Computed values

Task: estimate the r²SCAN+rVV10 result for Rb2CuNbTe4 [Fddd].
Answer: modulus of rigidity 6 GPa and Young's modulus of elasticity 17 GPa

Task: estimate the r²SCAN result for the (311) surface of Ta8CN7 [Fm-3m] (remark: perhaps lowered by a distortion).
Answer: specific surface energy 1.51 J/m²

Q: What does r²SCAN give for the BeSi4S9 (100) surface [P42/mnm]?
A: The specific surface energy is 0.08 J/m².

Q: What does r²SCAN give for ZnGa2SnP4 [P-42m]?
A: The net magnetic moment μ is 0.00 Bohr magnetons per atom.

Q: What does r²SCAN+rVV10 give for the (110) surface of Cs3(P2O2F10)(PF6) [P-1]?
A: The specific surface energy is 0.17 J/m².

Task: estimate the r²SCAN result for CaHf5TiTaCo7Sb7As [R3m].
Answer: net magnetic moment μ 0.00 Bohr magnetons per atom

Task: estimate the HSE06, on the structure from r²SCAN+U result for graftonite ferrous phosphate.
Answer: ε∞ 3.05

Q: What does r²SCAN give for the (013) surface of B2CN [Pmma]?
A: The workfunction is 4.02 eV.

Q: What does anisotropic Eliashberg theory in r²SCAN give for Rb3KBa2Cu2 [P3m1] (spin-orbit: if heavy)?
A: The anisotropic Eliashberg Tc (r2SCAN, with any spin-orbit correction) is 0.0 K.

Task: estimate the r²SCAN result for the (10-10) surface of Li2MgCrRe2B6P12 [P31m] (no spin).
Answer: specific surface energy 2.10 J/m²

Q: What does r²SCAN give for the La3Ti2Ge4N11 (111) surface [P4] (remark: may be polar)?
A: The specific surface energy is 1.43 J/m².

Q: What does r²SCAN give for Ir7Si [P4/mmm]?
A: The cell volume per atom is 14.0 Å3/atom.

Task: estimate the r²SCAN+rVV10 result for ScAl5C4O [R3m].
Answer: bulk elastic modulus 174 GPa

Q: What does r²SCAN give for Zr6O5 [Imm2]?
A: The ρ is 6.80 g/cc, the decomposition energy (negative if stable) is 16 meV per atom and the cohesive energy per atom is 7.02 eV/atom.

Q: What does r²SCAN+U give for vanadium pentoxide [P212121]?
A: The net magnetic moment μ is 0.00 Bohr magnetons per atom.

Task: estimate the r²SCAN result for Ag12Al17 [I-43m].
Answer: cell volume per atom 16.9 Å3/atom

Task: estimate the HSE06 result for Rb2Hf3O6(O2) [P-1] (remark: without LO-TO splitting).
Answer: highest-frequency Γ mode without LO–TO splitting 964 1/cm

Task: estimate the r²SCAN result for the YMgAu2 (110) surface [Fm-3m].
Answer: workfunction 3.44 eV

Q: What does r²SCAN give for Y3AlC [Pm-3m]?
A: The modulus of rigidity is 70 GPa and the Young's modulus of elasticity is 164 GPa.

Q: What does PBEsol give for YTh2H6 [P-3m1]?
A: The ρ is 8.12 g/cc, the decomposition energy (negative if stable) is 9 meV per atom and the DOS at the Fermi level is 0.21 per eV per atom.

Task: estimate the AMSET without the carriers' screening of phonons (r²SCAN's bands fitted to HSE06's, with spin-orbit coupling) result for CuAu2TaTe4 [P-42m] (temperature: 600, bands: hse06, carriers: electrons, doping: 19).
Answer: Seebeck coefficient calculated with AMSET at 600 K and an electron concentration of 10¹⁹ cm⁻³ -500 uV/K, maximum n-type power factor at 600 K (AMSET) 23.5 μW/(cm K²), n-type PF_max at 600 K (AMSET, best axis) 39.2 μW/(cm K²), ratio of the maximum n-type power factor along the best axis to the worst-axis power factor at the same carrier concentration (AMSET, 600 K) 2.5 and maximum n-type thermoelectric figure of merit at 600 K for an assumed κL 0.99

Q: What does Ziman's formula (on r²SCAN's electron-phonon coupling, with PBEsol's spin-orbit correction) give for Sc3SnN [Pm-3m] (spin-orbit: if heavy)?
A: The phonon-limited TCR at 300 K (r2SCAN, including any SOC correction) is 0.395 % per K.

Task: estimate the r²SCAN result for the hafnium sesquioxide (201) surface [P-4m2].
Answer: specific surface energy 1.67 J/m²

Q: What does PBEsol, with the gap widened to HSE06's give for InGa2Al2Sb5 [C2] (carriers: holes)?
A: The electronic part of the relative permittivity after widening the bandgap to that of HSE06 is 12.2 and the ε_static (Eg widened to the HSE06 value) is 13.7.

Q: What does HSE06 give for GeSi5As4 [C2/m]?
A: The computed smallest direct gap is 1.59 eV.

Task: estimate the r²SCAN+rVV10, from the optical spectrum result for SbTe [Fm-3m].
Answer: ħω_p (Drude) 10.42 eV

Q: What does PBEsol give for TiMoRe2 [Fm-3m]?
A: The modulus of rigidity is 143 GPa and the Young's modulus of elasticity is 369 GPa.

Q: What does HSE06+D3 give for Be2TeSe [I-42d]?
A: The net magnetic moment μ is 0.00 Bohr magnetons per atom.

Task: estimate the r²SCAN+U result for Cr2Ti2O7 [P-1] (remark: without LO-TO splitting).
Answer: highest-frequency Γ mode without LO–TO splitting 779 1/cm

Q: What does r²SCAN+rVV10 give for MoTe3O9 [P21]?
A: The computed smallest direct gap is 2.42 eV.

Task: estimate the anisotropic Eliashberg theory in PBEsol result for CaNbN2 [R-3m].
Answer: anisotropic Eliashberg Tc 19.7 K

Task: estimate the r²SCAN result for Ru2Al4Si [Pnma].
Answer: formation energy per atom -0.55 eV/atom